Calculated properties

Formula  Symmetry  Method  Remark  Result  lab value
CuCd3O4  Pmma  r²SCAN+U  -  compression modulus 148 GPa  -
Sr$_{2}$Cu$_{3}$FeO$_{5}$  Cmcm, #63  r²SCAN+U  -  compression modulus 67 GPa  -
La$_{6}$NbNi  Pmmn, #59  DFT (r2SCAN)  the magnetic order is undecided  maximum local magnetic moment 0.12 μ_B; saturation magnetic polarisation J$_{s}$ 0.02 T; absolute DOS spin polarization at E$_{F}$ 3 %  -
Pt3CTe  Pm  r²SCAN+rVV10  -  E$_{form}$ -0.07 eV atom⁻¹  -
LiH  F$\bar{4}$3m, #216  HSEsol  -  E$_{form}$ -0.42 eV atom⁻¹  LiH (Fm-3m): formation enthalpy = -91.23 kJ/mol
LiCa6Ni3O12  P1  DFT (r2SCAN)  -  shear modulus G 59 GPa; Young's modulus E 152 GPa  -
CoSc$_{2}$VN$_{4}$  P$\bar{1}$, #2  DFT (r2SCAN)  -  atomic volume 10.1 Å³/atom  -
Ga$_{8}$C  P6$_{3}$/mmc, #194  DFT (r2SCAN)  -  net spin moment 0.00 μB/atom  -
CoAgAs  I4/mmm  r²SCAN+rVV10  -  atomic volume 16.3 Å³/atom  -
V2O5  C2/m  r²SCAN+U+rVV10  -  net spin moment 0.00 μB/atom  -
Al$_{2}$TiTe$_{5}$  Cmcm, #63  r²SCAN+rVV10  -  net spin moment 0.00 μB/atom  -
SrSi$_{8}$  R$\bar{3}$m, #166  DFT (r2SCAN)  -  net spin moment 0.00 μB/atom  -